tetragonal Ca3BaSe4 in No. 123, (110) facet, slab thickness = 12.2 Å / HSEsol / ionisation energy: 5.0 eV
trigonal Ru3Nb2Ti in No. 164, (11-20) facet, slab thickness = 6.6 Å / AM05 / computed VBM–CBM gap: 0.0 eV
4H-tin disulfide, Li substitutional on Sn (LiSn), 1-in-8 replacement / r2SCAN meta-GGA / total spin moment per cell: 3 μ_B / max. atomic spin moment ms: 0.308 μ_B
CsNiBr3 in P63/mmc, neutral Ni vacancy, 30-atom cell / DFT-LDA / total spin moment per cell: 8 μ_B / max. atomic spin moment ms: 1.247 μ_B
SrLaSi3 in Cmcm, (100) surface, 9.0 Å film / r²SCAN+SOC / computed VBM–CBM gap: 0.0 eV
monoclinic Ag4SiCO6 in No. 6 / r²SCAN+rVV10 (remark: doubtful: it includes the strain energy of another functional's geometry) / mixing energy relative to Ag2CO3 and Ag2SiO3 in the P21/m structure: 2.160 meV/atom
CsLiCdTe2 in I-4m2 / mBEEF / electron effective mass: 0.23 m0
tetragonal Ga3Co2V in No. 123 / HSE06 hybrid DFT / electronic density of states near the Fermi level (within about 0.4 eV): 0.316 states/eV per atom